| compound | symmetry | case | theory | remark | result |
|---|---|---|---|---|---|
| S₂W | - | two-dimensional structure, +0.5% biaxial strain in its plane | DFT (PBE) | - | conduction band minimum below the vacuum level 3.96 eV |
| NbPb₂SbTe₆ | #164 | - | DFT (PBE) | - | density of states N(E) averaged over approximately EF ± 0.2 eV 0.624 states/eV per atom |
| GeSSe₃Sn | #156 | -1.6% biaxial strain in the (0001) plane | PET-OMat-S+D3(BJ) (machine-learned potential) | - | volume per atom 23.1 A^3/atom |
| As₂In₅Sb₃ | #119 | -2.25% biaxial strain in the (001) plane, other dimensions held | DFT (PBE) | doubtful | energy relative to the unstrained structure 10.35 meV per atom |